Formula	System	Functional	Remark	Core-level Ga 2p binding-energy shift (relative to its element's mean in the defect-free film) [eV]
InGaZnO4 in a low-density amorphous state at 4.75 g/cm³	Ga atom (with a share of the trapped electrons; neighbours O at 1.83, 1.93 and 2.04 Å; nearest metal In at 2.81 Å; 1.52 Å from the defect) at an O vacancy (charge 0; the missing O was bonded to 1 In and 2 Ga; nearest metals Ga at 1.5 Å, In at 1.9 Å, Ga at 2.7 Å, Zn at 3.2 Å and Zn at 3.3 Å)	LAK ΔSCF on r²SCAN geometries	not checked against measurements; a learned potential made the glass	-0.52